We ran rSCAN on cubic strontium titanate in Pm-3m (-3% uniaxial deformation along [111]) and found that its hole conductivity effective mass (directional harmonic mean) is 1.176 mₑ.
When ScBi2AlO6 in R3 is calculated with PBE (remark: doubtful), the hole conductivity effective mass (directional harmonic mean) is 1.899 mₑ.